formula	case	theory	remark	result
amorphous mixed oxide of indium, gallium and zinc in the atomic proportions 1:1:4	O atom (bonded to 1 In, 1 Ga and 1 Zn at 1.84 to 2.11 Å), defect-free quenched configuration #6	r²SCAN	such values missed their lab check; a learned potential made the glass	¹⁷O C_Q 4.02 MHz; quadrupolar asymmetry 0.31
amorphous mixed oxide of indium, gallium and zinc in the atomic proportions 1:4:1	O atom (bonded to 1 In and 3 Ga; 3.07 Å from the defect) at an O vacancy holding one H (charge +1; as H on metal; the missing O was bonded to 1 In, 1 Ga and 1 Zn; nearest metals Ga at 1.9 Å, In at 2.1 Å, Zn at 2.2 Å, Ga at 3.5 Å and Zn at 3.6 Å)	r²SCAN	such values missed their lab check; a learned potential made the glass	¹⁷O C_Q 2.89 MHz; quadrupolar asymmetry 0.26
amorphous In-Zn oxide (In:Zn = 1:5)	O atom (neighbours Zn at 1.94 Å (which has 4 O), Zn at 1.99 Å (4 O), In at 2.11 Å (5 O), In at 2.30 Å (5 O); 2.43 Å from the defect) at an O vacancy holding one H (charge +1; as H on metal; the missing O was bonded to 2 In and 2 Zn; nearest metals Zn at 2.0 Å, In at 2.2 Å, Zn at 2.3 Å, In at 2.4 Å and In at 2.8 Å)	r²SCAN	such values missed their lab check; a learned potential made the glass	¹⁷O C_Q -1.49 MHz; quadrupolar asymmetry 0.62
amorphous In-Ga oxide (In:Ga = 2:1)	O atom (bonded to 3 In and 1 Ga; 2.89 Å from the defect) at interstitial H (charge +1; as a hydroxyl; nearest metals Ga at 2.6 Å, In at 2.7 Å, In at 2.8 Å, In at 2.8 Å and Ga at 3.1 Å)	r²SCAN	such values missed their lab check; a learned potential made the glass; the sign means little, as η is near 1	¹⁷O C_Q -2.35 MHz; quadrupolar asymmetry 0.99
underdense amorphous InGaZnO4 of density 5.24 g/cm³	O atom (bonded to 3 In; to 4 In without the defect; 3.00 Å from the defect) at an O vacancy with one H 3.9 Å away (charge -1; as H on metal; the missing O was bonded to 2 In and 1 Ga; the metals nearest to the vacant site are In at 1.6 Å, In at 2.0 Å, In at 2.9 Å, In at 3.5 Å and Ga at 3.5 Å)	HSE06 on r²SCAN geometries	such values missed their lab check; a learned potential made the glass; metals trap two of the electrons, and in HSE06 such forms are almost never as stable as charge +1	¹⁷O C_Q 5.86 MHz
amorphous ternary oxide containing indium and gallium in a mole ratio of 1 to 5	O atom (bonded to 3 Ga at 1.88 to 2.18 Å), defect-free quenched configuration #4	r²SCAN	such values missed their lab check; a learned potential made the glass	¹⁷O C_Q 4.16 MHz; quadrupolar asymmetry 0.81
amorphous ternary oxide containing indium and zinc in a mole ratio of 5 to 1	O atom (bonded to 3 In; to 4 In without the defect; 3.65 Å from the defect) at interstitial H (charge -1; as a hydroxyl; nearest metals In at 2.7 Å, In at 2.7 Å, In at 2.9 Å, In at 3.3 Å and In at 3.3 Å)	LAK on r²SCAN geometries	such values missed their lab check; a learned potential made the glass; metals trap two of the electrons, and in HSE06 such forms are almost never as stable as charge +1; includes a lasting rearrangement of the glass	¹⁷O C_Q 5.81 MHz
amorphous ternary oxide containing indium and zinc in a mole ratio of 1 to 3	O atom (bonded to 1 In and 3 Zn; 2.98 Å from the defect) at an O vacancy (charge +2; the missing O was bonded to 1 In and 3 Zn; nearest metals Zn at 2.1 Å, Zn at 2.1 Å, In at 2.5 Å, Zn at 2.8 Å and In at 3.3 Å)	LAK on r²SCAN geometries	such values missed their lab check; a learned potential made the glass	¹⁷O C_Q -1.98 MHz